DFT results

At the GGA-PBEsol level, Ir on C's site in C (Fd-3m) (charge -1) (remark: from a small supercell, whose images affect the defect strongly) shows a nearest-neighbor Ir–C distance of 1.82 Å and a 2nd to 4th shortest Ir–C interatomic distance of 1.86 Å.